1. Fe10OF19 (Amm2): r2SCAN+U+rVV10 D_calc 4.33 g/cm³, E_hull (compound itself excluded from the hull) 10 meV atom⁻¹